First-principles data

r2SCAN predicts that Lu-doped wurtzite AlN with Lu on 33.3% of cation sites ((0001) film, biaxial strain ε = +2%, one Al₃₂Lu₁₆N₄₈ quasirandom cell, no domain walls) (remark: not checked against measurements) has an elastic tensor component C11 of 265 GPa, an elastic tensor component C12 of 122 GPa, an elastic tensor component C13 of 120 GPa, an elastic tensor component C33 of 198 GPa and an elastic tensor component C44 of 102 GPa. PBEsol gives Gd-doped wurtzite AlN with Gd on 8.33% of cation sites ((0001) film, biaxial strain ε = +2%, one Al₄₄Gd₄N₄₈ quasirandom cell, no domain walls) (remark: not checked against measurements) an elastic tensor component C11 of 304 GPa, an elastic tensor component C12 of 113 GPa, an elastic tensor component C13 of 109 GPa, an elastic tensor component C33 of 261 GPa and an elastic tensor component C44 of 106 GPa. PBEsol predicts that lithium- and silicon-codoped wurtzite GaN, with 8.33% and 16.7% of cation sites occupied, respectively (zero external stress, random alloy modelled by one Ga₃₆Si₈Li₄N₄₈ SQS, no domain walls) (remark: not checked against measurements) has an elastic tensor component C11 of 325 GPa, an elastic tensor component C12 of 117 GPa, an elastic tensor component C13 of 87 GPa, an elastic tensor component C33 of 362 GPa and an elastic tensor component C44 of 90 GPa. HSE06 predicts that polar orthorhombic (Pca21) HfO2 with Co on 3.12% of the cation sites and compensating vacancies on 1.56% of the O sites (stress-free, one quasi-random Hf31CoO63 cell, single domain, axis 1 the long one and 3 along the polarization as counted from fluorite) (remark: not checked against measurements) has an elastic tensor component C11 of 360 GPa, an elastic tensor component C22 of 404 GPa, an elastic tensor component C33 of 406 GPa, an elastic tensor component C23 of 129 GPa, an elastic tensor component C13 of 103 GPa and an elastic tensor component C12 of 135 GPa.